- Zr4Al3 (space group P6/mmm), +2.4% biaxial strain in the (0001) plane, other dimensions held: EAM (force field) (remark: doubtful: it relaxed to a cell whose proportions differ from the given one's by over 8%) strain energy per atom 15.71 meV/atom, mean biaxial stress (tension positive) 4.860 GPa
- HfVO4 (space group Pc, no. 7), (010) plane strained biaxially by +1.5%, remaining dimensions unchanged: SevenNet-0 (machine-learned potential) strain energy per atom 5.997 meV/atom, mean biaxial stress (tension positive) 5.626 GPa
- Ga4Al4P7As (space group P3m1, no. 156), under uniaxial strain of +1% in the [0001] direction: GFN1-xTB (tight binding) strain energy per atom 0.885 meV/atom, uniaxial stress σ (positive in tension) 1.276 GPa
- naquite (FeSi), +2.4% axial strain along [001] at fixed cross-section: DFT (PBE) strain energy per atom 6.888 meV/atom, uniaxial stress σ (positive in tension) 8.230 GPa